DFT results

CaMg2Zn2In2 (R-3m) by r2SCAN => ratio of absorption cross-section to particle volume for a small sphere suspended in water at wavelengths of 400 to 700 nm 13 μm²/μm³, ratio of absorption cross-section to particle volume for a small sphere suspended in water at wavelengths of 700 to 1350 nm 3.6 μm²/μm³
defect chalcopyrite zinc aluminum selenide by r2SCAN => B0 45 GPa; vs experimental value: bulk modulus 43.7 GPa (defect chalcopyrite, second-order Birch-Murnaghan fit, high-pressure X-ray diffraction)
CrPuO4(OH)2 (P-1) by r2SCAN shifted to the HSE06 gap => refractive index at 589 nm in a direction 59° from the a axis 2.06, n(589 nm) at 32° from c 2.70, refractive index at 589 nm in a direction 31° from the a axis 3.36
orthorhombic CuVO₄ (Imma) by r2SCAN => r2SCAN gap without SOC 0.46 eV
tetragonal Sr₂Ag₄Zn₃Sn (P4̄m2) by r2SCAN => hyperbolic window width 0.00 eV, ⟨ε2^inter⟩ (800–2500 nm) 45
trigonal Cd₂GeBr₆ (P3̄1m) by r2SCAN+rVV10 => splitting of the top two valence bands 1.03 eV
orthorhombic CoMoPoO₆ (P2₁2₁2) by r2SCAN+U+rVV10 => average on-site plus induced spin moment μs per Co 3 μ_B
orthorhombic CeAuZn (Pnma) by r2SCAN => PDOS(EF) of cerium 5d orbitals per eV per atom of Ce 0.70, PDOS(EF) of cerium 4f orbitals per eV per atom of Ce 0.48, PDOS(EF) of gold 5d orbitals per eV per atom of Au 0.043, PDOS(EF) of zinc 3d orbitals per eV per atom of Zn 0.005
triclinic vanadium fluorophosphate (P1̄) by r2SCAN+U => electron density-of-states effective mass 2.7 m0, 300 K effective density of conduction-band states NC 1.1e+20 cm^-3, E(next same-spin CB) − E(lowest CB) 0.02 eV, E_CBM(opposite spin) − E_CBM 0.87 eV, hole eff. mass 9.4 m0, mdh* 8.1 m0
triclinic La₃TaO₇ (P1̄) by r2SCAN => elastic stiffness constant C45 -2.4 GPa, elastic stiffness constant C46 -5.3 GPa, elastic stiffness constant C56 6.5 GPa
C16H12CoN6S2 (C2/c) by r2SCAN+rVV10 => effective mass of electrons 36.00 m0
orthorhombic AgBi₂IrO₈ (Cmmm) by r2SCAN => formation enthalpy -0.76 eV/atom